Simulation summary

HSE06-D3(BJ)//r2SCAN+rVV10 with a ωB97M-V cluster correction gives the reaction O-H* + Co(EtCp)2 → O-Co(EtCp)* + EtCpH (first ligand exchange) on α-cristobalite SiO<sub>2</sub>(101) with 4.9 single Si-OH groups per nm² (1.63 nm² cell) (remark: r2SCAN+rVV10 missed its lab check on barriers; a spin crossing wasn't calculated; its electronic state is in doubt) an activation barrier relative to the adsorbed state of 1.37 eV, an apparent activation energy (TS relative to the separated reactants) of 0.42 eV and a reverse barrier height with respect to the products in their adsorbed state of 0.63 eV.